Calculated properties

At the r2SCAN level, Sc2Zr2BiSb (I4mm) shows an imaginary part of the dielectric constant due to interband transitions at 0.5 eV of 66, an imaginary part of the dielectric constant due to interband transitions at 0.75 eV of 39, an imaginary part of the dielectric constant due to interband transitions at 1 eV of 19, an imaginary part of the dielectric constant due to interband transitions at 1.25 eV of 17, an imaginary part of the dielectric constant due to interband transitions at 1.5 eV of 16 and an imaginary part of the dielectric constant due to interband transitions at 2 eV of 13.
According to r2SCAN, Sc4Ru2PdZn (R-3m) (remark: metallic, and in good metals electrons carry most of the heat) has a ratio of bulk modulus to shear modulus of 2.67, a longitudinal wave speed cL of 5.33 km s⁻¹, a speed of sound (transverse waves) of 2.66 km s⁻¹, an average sound velocity of 2.99 km s⁻¹, a Debye temperature of 346 K and a lower limit of lattice thermal conductivity of 0.90 W m⁻¹ K⁻¹.
According to r2SCAN, NaCuHfS3 (Cmcm) has an energy spacing of the two uppermost valence bands of 0.24 eV.
According to r²SCAN shifted to the HSE06 gap, orthorhombic RbH2AsO4 has an a-axis refractive index at 589 nm of 1.57, an index of refraction along b at a wavelength of 589 nm of 1.60 and a c-axis refractive index at 589 nm of 1.55. As measured, RbH2AsO4 (I-42d) has a refractive index of 1.5543 (single crystal, at 694.3 nm, in the basal plane) and a refractive index of 1.5121 (at 1000 nm, along c).
According to r2SCAN, Mg4IrIn (C2/c) has a formation energy of -0.22 eV atom⁻¹.
At the r2SCAN level, Zr5Mn4In (P4/mmm) shows a reflectivity for light of wavelength 450 nm of 49 %, a reflectivity for light of wavelength 550 nm of 52 %, a reflectivity for light of wavelength 633 nm of 56 % and a reflectivity for light of wavelength 650 nm of 56 %.
According to r2SCAN, BaYCuS3 (P21/m) has a Vzz at the Ba nucleus of -4.73 ×10²¹ V/m², an EFG asymmetry parameter η at the Ba site of 0.18, a Ba quadrupolar coupling constant CQ (absolute value) of 27.0 MHz, a highest-frequency Ba NQR line of 13.6 MHz, a Vzz at the Y nucleus of 1.89 ×10²¹ V/m² and an EFG asymmetry parameter η at the Y site of 0.76.
At the HSE06 level, TlMnCrI6 (P312) shows a magnitude of the largest Mn magnetic moment within atomic spheres of 4.61 μB and a magnitude of the largest Cr magnetic moment within atomic spheres of 3.22 μB.